Calculated properties

HSE06@PBE gives ordered NaTa0.5Nb0.5O3 (R3, No. 146) a theoretical band gap of 6.25 eV.
HSE06@PBE predicts that ordered Mg0.25Hg0.5Zn0.25Se (Pmm2, No. 25) has a theoretical band gap of 0.98 eV.
DFT (PBEsol) predicts that Fe3Ni5Pt2 (C2/m, No. 12) has a theoretical band gap of 0.00 eV.
HSE06@PBE predicts that Ba4O6Pd (R-3c, No. 167) has a theoretical band gap of 2.83 eV.
DFT (PBE) gives HfNbO6Pb2 (P4/mmm, No. 123) a theoretical band gap of 0.00 eV.
RPBE gives tantalum pentoxide (Ta2O5) (C2/m, No. 12) a theoretical band gap of 3.15 eV. Experimentally, Ta2O5 (phase not stated) has a band gap of 4.0 eV.
HSE06@PBE predicts that ordered Mg0.75Zn0.25Te0.875Se0.125 (Imm2, No. 44) (-0.75% biaxial strain in the (001) plane) has a theoretical band gap of 1.11 eV.
PBE+D3(BJ) predicts that ordered MoSSe0.5Te0.5 (P3m1, No. 156) (+2% uniaxial strain along [0001], other dimensions held) has a theoretical band gap of 0.39 eV.